{"compound": "AlB₂P₃", "space_group": "Cmc2₁, No. 36", "system": "(110) surface, 10.3-Å-thick slab", "method": "r²SCAN+D4", "electron affinity (EA) [eV]": 4.06}
{"compound": "TiGeO4", "space_group": "P-421m", "system": "(001) surface, 5.9 Å film", "method": "PBEsol", "electron affinity (EA) [eV]": 5.10}
{"compound": "Sb₂Se₃", "space_group": "Pnma, No. 62", "system": "free-standing 2D crystal, 1-layer-thick film", "method": "HSE06@PBE", "electron affinity (EA) [eV]": 4.12, "measured": "Sb2Se3 (Pnma): electron affinity = 4.15 eV"}
{"compound": "tetragonal ZrO₂", "system": "(101) surface, 5.9-Å-thick slab", "method": "PBEsol", "electron affinity (EA) [eV]": 3.04, "measured": "ZrO2 (phase not stated): electron affinity = 2.5 eV"}